Calculated properties

r2SCAN on HSE06 geometries gives Mg on B's site next to a vacancy of B in BN (F-43m) (charge -1, spin 1/2, about C1 symmetry) (remark: the ground state is unsure) a total spin population on the B atoms of -0.02 electrons, a total spin population on the Mg atoms of 0.00 electrons and a total spin population on the N atoms of 1.02 electrons.